Computed values

## Ac2BeO4 (P21/c, no. 14)
PBE0 results
Eg^PBE0: 6.23 eV

## Al28Si6P21 (P-4m2)
r2SCAN results
mean atomic volume: 20.2 Å^3/atom

## InGa (211) surface (P4/mmm, no. 123)
r²SCAN+rVV10 results
γ_surf: 0.52 J/m^2

## Ba2Sr3Ge2N6 (C2/c), (11-2) surface
r2SCAN results
γ_surf: 0.80 J/m^2

## RbKSnSi3As6 (C2/c, no. 15)
r2SCAN results
E_f: -0.32 eV/atom

## BaSbF5 (Pbcm, no. 57)
HSE06 results
theoretical minimum direct band gap: 6.25 eV

## Ca2AgNi2V2O8(AsO4) (I41/acd, no. 142)
r²SCAN+U results
mean atomic volume: 11.9 Å^3/atom

## BiVTeO6 (P21212)
r2SCAN results
magnetic moment per atom: 0.00 μ_B/atom

## Li18BeCl20 (P-42m, no. 111)
r2SCAN results
crystallographic density Dx: 1.74 g/cm^3
decomposition energy (negative if stable): 8 meV/atom
E_coh: 3.52 eV/atom

## Lu2GeI2 (R-3m, no. 166)
r²SCAN+D4 results
bulk modulus B0: 26 GPa

## ZnInGa2 (P42/mnm, no. 136)
r2SCAN results
magnetic moment per atom: 0.00 μ_B/atom

## KBaP (Pnma, no. 62), temperature: 300
r²SCAN+rVV10 results
lattice thermal conductivity κL in the c direction at 300 K from the phonon BTE with the r2SCAN functional: 1.17 W/(m·K)

## GaSbO4 (I41md, no. 109)
r2SCAN results
magnetic moment per atom: 0.00 μ_B/atom

## Hg4SiSe6 (C222)
r²SCAN+rVV10 results
magnetic moment per atom: 0.00 μ_B/atom

## RhMoO4 (Cmmm, no. 65)
r²SCAN+U results
remark: the magnetic order is undecided
largest site-resolved magnetic moment: 0.72 μ_B
μ_0M_s: 0.18 T
magnitude of the spin polarization at the Fermi level: 48 %
energy gain of the FM state over the most stable alternative spin configuration: 0.0 meV per magnetic atom

## Cu2Ta4O11 (R-3c)
Boltzmann equation in r²SCAN+U results
average frequency-normalised phonon broadening at 300 K at the r2SCAN+U level: 22.4 %

## Be6SiO8 (Pmn21, no. 31)
r2SCAN results
theoretical VBM–CBM gap: 7.49 eV

## NbV3O6 (R3, no. 146), double counting: following, bands: r2scan, kelvin: 600, wavelength: 633
r²SCAN+DMFT at 600 K with no U on the anions, paramagnetic, at long wavelengths results
long-wavelength index of refraction from dynamical mean-field theory: 2.89

## LiTi3O4 (C2/m, no. 12)
r²SCAN, from the Fermi surface results
mean free-carrier plasma frequency ωpl: 1.94 eV

## BaRe2Si2 (Fddd, no. 70)
r2SCAN results
crystallographic density Dx: 8.77 g/cm^3
decomposition energy (negative if stable): 259 meV/atom
E_coh: 5.40 eV/atom
density of states at the Fermi level: 0.56 per eV per atom

## W2ReC3 (P-62c, no. 190)
r2SCAN results
E_f: -0.10 eV/atom

## Cu4TiSe4 (R3m, no. 160), temperature: 300
Boltzmann equation in PET-MAD, on a structure that the potential relaxed and DFT didn't results
MLIP-BTE fraction of phonon thermal conductivity arising from intermode tunneling at 300 K: 7.88 %
relative contribution of four-phonon processes to the scattering of heat-carrying modes at 300 K, from the Boltzmann transport equation with a machine-learned potential: 18.0 %
phonon mean free path at 50% cumulative lattice thermal conductivity at 300 K (BTE, machine-learning potential): 49.9 nm
lattice contribution to the a-axis thermal conductivity at 300 K (MLFF + BTE): 1.66 W/(m·K)
κL along b at 300 K (BTE, MLIP): 1.66 W/(m·K)
phonon thermal conductivity along the c axis at 300 K from the BTE with an ML potential: 1.17 W/(m·K)

## MoSiSe2S2 (P3m1, no. 156)
DD-RSH-CAM with spin-orbit coupling results
theoretical VBM–CBM gap: 0.63 eV

## Ti5V4Fe15Si8 (F-43m, no. 216)
r2SCAN results
remark: the magnetic order is undecided
magnetic moment per atom: 0.18 μ_B/atom